Crystal; Symmetry; System; Theory; Remark; Result
SiPh(OMe)3 adsorbed on amorphous SiO2 with 4.1 F per nm²; -; coverage 0.69 per nm², intact; r²SCAN+rVV10; "one small patch, and a learned potential made the glass; the surface is metastable, as it has a lower form"; "net atoms-in-molecules (Bader) charge on the adsorbate 0.04 e; change in vacuum level on adsorption -0.35 eV"
clean α-Al2O3(0001) slab; -; "surface Al atom (bonded to 6 O; 0.7 Å below the adsorbate-free surface's top heavy atom) beside the adsorbed product of the step SiMe2(NMe2)2 → SiMe2(NMe2)* + NMe2*, coverage 0.73 per nm²"; r²SCAN ΔSCF on r²SCAN+rVV10 geometries; "its lab check passed, but had no case like this; the product may have lower forms"; "ΔBE(Al 2p3/2) vs. the substrate peak 0.17 eV; initial-state part of BE(Al 2p3/2) − BE(substrate Al 2p3/2) 0.06 eV; final-state component of the Al 2p3/2 CLS (referenced to the substrate line) 0.11 eV"
gaseous Zr(OtBu)2; -; name: bis(tert-butoxo)zirconium; ωB97M-V//ωB97X-D3(BJ); spin-contaminated; "proportion of Zr 5s character in the vertically ionised molecular orbital 56 %; proportion of Zr 4d character in the vertically ionised molecular orbital 37 %; proportion of the orbital losing an electron on vertical ionization that is not described by the free atoms' occupied shells 5 %; r_rms of the orbital vacated on vertical ionisation 1.9 Å"
cubic Mo; Im-3m; N in an interstitial position (N_i); DFT (r2SCAN); -; "Ω_rel (supercell size: 216 sites) 8.1 Å^3; shortest defect–Mo distance 1.94 Å; Q_Bader(N), defect atom -1.55 e"
methyl-terminated OSG (SiCOH) with Me/Si ≈ 0.67 (Si27C18O45H54 cell); -; one HCl molecule; r²SCAN on r²SCAN+rVV10 geometries; "not checked against measurements; the glass is a bond-switching model"; solution energy at the most stable site (relative to the free gas, negative if bound, median of 5 cells) -0.24 eV
an isolated pair of neutral Y and Te atoms; -; lowest electronic state found, head-on collision, by centre-of-mass energy; scalar-relativistic MP2; not checked against measurements; classical turning point at 3000 eV 0.496 Å
ring-C6 adsorbed on Al/Ni-terminated NiAl(110); -; ring-C6: a ring of bare carbon atoms; rev-vdW-DF2; this method missed its lab check; energy of formation from CH4(g) and H2(g) 12.86 eV
helium–gold neutral-atom pair in isolation; -; lowest electronic state found, positive if the Au end is positive; scalar-relativistic r²SCAN; -; "electric dipole moment at an internuclear distance of 0.8 Å -1.22 D; electric dipole moment at an internuclear distance of 0.9 Å -1.64 D; electric dipole moment at an internuclear distance of 1 Å -1.96 D; electric dipole moment at an internuclear distance of 1.1 Å -2.12 D; electric dipole moment at an internuclear distance of 1.2 Å -2.15 D; electric dipole moment at an internuclear distance of 1.3 Å -2.11 D"
amorphous In-Ga-Zn oxide (In:Ga:Zn = 2:2:1); -; "In atom (bonded to 6 O; 3.50 Å from the defect) at interstitial H (charge +1; as a hydroxyl; nearest metals Zn at 2.4 Å, Zn at 2.4 Å, In at 2.7 Å, In at 3.4 Å and Ga at 3.5 Å)"; LAK on r²SCAN geometries; "such values missed their lab check, which had only other elements; a learned potential made the glass"; ¹¹⁵In quadrupolar coupling constant C_Q -268 MHz
reaction of Si(OH)2F–OSi(OH)3 (model compound for SiO2) with HF and the H3O⁺ ion that cleaves the Si–O linkage in water; -; 3 further explicit waters, etchant at 1 mol/L, its parts already together, associative path; LC-ωPBE-D3(BJ)/SMD//B3LYP-D4; this method missed its lab check; "free energy of the pre-reaction complex with respect to the isolated reactants at 25 °C 28.5 kJ/mol; Gibbs free energy difference ΔG at 25 °C of transition state 1 (Si-F formation accompanied by H transfer) with respect to the sum of the isolated reactants 43.2 kJ/mol; relative Gibbs energy of intermediate 1 (adduct, 25 °C, separated reactants = 0) 32.5 kJ/mol; relative free energy of the second transition structure (H transfer) at 25 °C, with the sum of the isolated reactants set to zero 35.2 kJ/mol; Gibbs free energy of the second intermediate (adduct) relative to the separated reactants at 25 °C 33.8 kJ/mol; G(TS3, Si-O breaking) − ΣG(isolated reactants) at 25 °C 44.5 kJ/mol"
amorphous Si3N4 with 4.3 NH2 and 4.3 NH per nm²; -; "reaction Ru(chd)(CO)3 → Ru(chd)(CO)2* + CO (Ru(chd)(CO)3 = tricarbonyl(1,3-cyclohexadiene)ruthenium) at a full inhibitor layer of acetylacetone (enol) (bound by Hacac + NH2* → C5H7O2* + NH3; 3.4 per nm²), less one molecule per cell,, 1.16 nm² cell, gas at 10 Pa"; transition-state theory on ωB97M-V//r²SCAN+rVV10; "not checked against measurements; a lower path may exist; from a constrained structure, not a true saddle; its edge-sharing tetrahedra may be unusually reactive; one patch of a glass that a learned potential made; the slab has a lower form; with estimated vibrations"; "log10 of the net rate per site in s⁻¹ at 150 °C, ignoring competing reactions -16.5; log10 of the net rate per site in s⁻¹ at 250 °C, ignoring competing reactions -13.5; log10 of the net rate per site in s⁻¹ at 350 °C, ignoring competing reactions -11.4"
AlMe3 adsorbed on Si0.5Ge0.5(100)-(2×1), with one Cl on each dimer atom; -; coverage 0.82 per nm², intact; r²SCAN+rVV10; "one random arrangement of the alloy; at best metastable, as a reacted form is lower in r2SCAN+rVV10"; "net atoms-in-molecules (Bader) charge on the adsorbate 0.02 e; change in vacuum level on adsorption 0.24 eV"
polar o-phase (Pca21) HfO2 (001) film with 6 layers of metal ions and vacuum on both sides; -; polar axis c, 1×2 cell, with 2 × (OH⁻ added on the positive face and H⁺ added on the negative face), doped with 1 Ce for Hf per 52 Å² cell, dopants in the outermost cation layer at the polarization's positive face; r²SCAN on r²SCAN+rVV10 geometries; not checked against measurements; solution energy (taking up fluorite CeO2 and giving off monoclinic HfO2) -0.392 eV per Ce
the reaction cod* → cyclo[CH2CH2CHCHCH2CHCHCH]* + H* on Al-terminated θ-CuAl2(001); -; cod: 1,5-cyclooctadiene; r²SCAN+rVV10//rev-vdW-DF2; not checked against measurements; energy change of the surface reaction, each species adsorbed on its own 0.37 eV
Pca2₁ ZrO2 with 3.12% Mg on cation sites, compensated by vacancies on 1.56% of O sites; -; clamped to the polar phase's (001) plane at -1% biaxial strain, in its own lowest orientation, one quasi-random Zr31MgO63 cell; DFT (LDA); not checked against measurements; energy referenced to the polar Pca21 film 0.0 meV per formula unit
Al0.67Sc0.33N, layered hexagonal, buckling suppressed by constraint, La dopant on 16.7% of cation sites; -; clamped to the wurtzite phase's (0001) plane at 0% biaxial strain, one quasi-random Al24Sc16La8N48 cell; r²SCAN+rVV10; -; "average QTAIM atomic charge of Al 2.48 e; average QTAIM atomic charge of Sc 1.86 e; average QTAIM atomic charge of La 1.77 e; average QTAIM atomic charge of N -2.16 e"
adlayer of Cp on Mo/N-terminated β-Mo2N(001); -; 1.62 nm² cell; rev-vdW-DF2; "a forced packing, past saturation; the program warned about an electronic state"; "Φ at 4.3 adsorbates per nm² 3.99 eV; mean net charge per adsorbate from Bader analysis, coverage 4.3 per nm² -0.57 e; Φ at 5.6 adsorbates per nm² 3.98 eV; mean net charge per adsorbate from Bader analysis, coverage 5.6 per nm² -0.49 e"
antipolar orthorhombic Pbca ZrO2 with cation fractions of 3.12% gallium and 3.12% niobium; -; stress-free, one quasi-random Zr30GaNbO64 cell; r²SCAN+rVV10; -; "average QTAIM atomic charge of Ga 2.02 e; average QTAIM atomic charge of Zr 2.69 e; average QTAIM atomic charge of Nb 2.88 e; average QTAIM atomic charge of O -1.34 e"
TiO2(101) (anatase, clean surface); -; "surface O atom (bonded to 2 Ti, and to Hf of the adsorbate; level with the adsorbate-free surface's top heavy atom; one of 2 alike) beside the adsorbed product of the step HfCl4 → HfCl3* + Cl*, coverage 0.86 per nm²"; r²SCAN ΔSCF on r²SCAN+rVV10 geometries; "its lab check passed, but had no case like this; the product may have lower forms"; "binding energy E_b of the oxygen 1s level with respect to the vacuum level of the surface without adsorbates (calibrated to one measured line) 535.80 eV; ΔBE(O 1s) vs. the substrate peak 0.21 eV; initial-state part of BE(O 1s) − BE(substrate O 1s) -0.04 eV; final-state component of the O 1s CLS (referenced to the substrate line) 0.25 eV"
2% biaxially tensile-strained free-standing ML 2H-MoS2 containing one Re_Mo defect; -; -; r²SCAN+rVV10 with spin–orbit coupling; "depends on the cell's size; such values missed their lab check"; "(0/1+) donor level above the valence band 0.79 eV; (0/1+) donor level below the conduction band 0.50 eV; Fermi-level position of the +1/0 charge-state transition, with the vacuum level as zero -5.22 eV"
HBr* dissociation to Br* and H* on the W(110) surface; -; -; harmonic transition-state theory on r²SCAN+rVV10//rev-vdW-DF2; "the same calculation in rev-vdW-DF2 missed its lab check on barriers; the saddle is mainly another motion than the bond's breaking"; "log10 k_fwd (s⁻¹) at 200 °C 12.5; log10 k_fwd (s⁻¹) at 300 °C 12.5; log10 k_fwd (s⁻¹) at 400 °C 12.4; log10 of the backward rate constant in site⁻¹ s⁻¹ at 300 °C and unit coverages -10.8; log10 of the fraction of gas-phase collisions with the surface that lead to reaction at 300 °C 0.0"
diamond-cubic Ge; -; substitutional Se (Se_Ge), neutral, 1e20 defects/cm³; r²SCAN + T-matrix and Boltzmann transport; "this method missed its lab check; rough, as its electronic state depends on the k-points; sensitive to a small gap between the defect's levels"; "κ_lat at 300 K with the defects modeled as pure mass disorder 60.2 W/mK; κ_L (300 K, defect IFC perturbation only) 35.9 W/mK"
fluorinated rutile GeO2(110), with 5.6 terminal F and 5.6 bridging F per nm²; -; "surface F atom (bonded to 2 Ge; 0.7 Å below the surface's top heavy atom; one of 6 alike)"; r²SCAN+rVV10; -; length of the F–Ge bond 1.92 Å
bare TiN(100) versus amorphous Si3N4 with 4.3 NH2 and 4.3 NH per nm²; -; "initial uptake of (2,4-dimethylpentadienyl)(ethylcyclopentadienyl)ruthenium after the inhibitor 3-hexyne (100 Pa; a full layer wherever it stays), precursor at 10 Pa"; transition-state theory on optB88-vdW//r²SCAN+rVV10 (no better than guessing on published processes); "r2SCAN+rVV10 missed its lab check on sticking probabilities; first steps on ideal surfaces, not a film's selectivity; one patch of a glass that a learned potential made; the limits are for a further step that takes 1 s or no time; the slab has a lower form; this approach missed its lab check on selectivity; uptake on Si3N4 may be too low; uptake on TiN(100) is rough"; "lower bound on log₁₀(r_TiN(100)/r_Si3N4) at 150 °C -48.3; upper end of the estimated range of log10 of the TiN(100)-to-Si3N4 uptake rate ratio at 150 °C -40.3"